First-principles data

crystal  symmetry  case  theory  result
Ir4Ni  R-3m  -  DFT-r2SCAN  N(E) within ~0.2 eV of E$_F$ 1.098 states/eV per atom
La2ZnSi  Amm2  -  HSE12  N(E) within ~0.2 eV of E$_F$ 0.549 states/eV per atom; avg. Fermi velocity v$_F$ 2.771 10⁵ m/s
hexagonal B2 Sb1 Sc4 Te1  P-6m2  fixed Sc$_4$C$_2$SbTe cell  DFT-HSE06  N(E) within ~0.2 eV of E$_F$ 0.511 states/eV per atom
tetragonal yttrium ruthenium silver carbide (Y$_2$RuAgC)  P4/mmm  -  MS-PBEl  N(E) within ~0.2 eV of E$_F$ 0.459 states/eV per atom
cubic tantalum silicide (TaSi)  P2$_1$3  -  SCAN  N(E) within ~0.2 eV of E$_F$ 0.300 states/eV per atom
orthorhombic Ge2 Si4 V2 W1  C222  -  DFT-r2SCAN  N(E) within ~0.2 eV of E$_F$ 0.400 states/eV per atom
BaIrPdO6  P312  -1.6% biaxial strain in the (0001) plane  DFT (LDA)  N(E) within ~0.2 eV of E$_F$ 0.561 states/eV per atom; spin polarization near the Fermi level 8.08 %; largest atomic spin magnetic moment 1.091 Bohr magnetons
orthorhombic sodium ozonide  Imm2  -  AM05  N(E) within ~0.2 eV of E$_F$ 0.350 states/eV per atom; avg. Fermi velocity v$_F$ 2.150 10⁵ m/s
tetragonal intermetallic SrScPt$_2$Zn  I-4m2  -  DFT-r2SCAN  N(E) within ~0.2 eV of E$_F$ 0.495 states/eV per atom; isotropically averaged Drude plasma energy 3.816 eV; in-plane Drude plasma frequency 3.523 eV; c-axis Drude plasma frequency 4.342 eV; ρ × λ (directional average) 19.26 10⁻¹⁶ Ω m²; ρλ perpendicular to the c-axis 21.67 10⁻¹⁶ Ω m²
hexagonal titanium cobalt germanide (TiCoGe)  P-62m  uniaxial strain ∥ [11-20]: -3.6%  DFT (LDA)  N(E) within ~0.2 eV of E$_F$ 0.809 states/eV per atom; largest atomic spin magnetic moment 0.002 Bohr magnetons
Sc3AuZn3Si2  P-62m  -  DFT-PBEsol  N(E) within ~0.2 eV of E$_F$ 0.246 states/eV per atom; Voigt–Reuss–Hill shear modulus 69.23 GPa; isotropic Young's modulus in the Voigt–Reuss–Hill (VRH) scheme 172.6 GPa; single-crystal elastic constant C11 188.6 GPa; single-crystal elastic constant C12 57.08 GPa; single-crystal elastic constant C13 85.93 GPa
monoclinic intermetallic AuAg$_2$  C2/m  -  DFT (LDA)  N(E) within ~0.2 eV of E$_F$ 0.264 states/eV per atom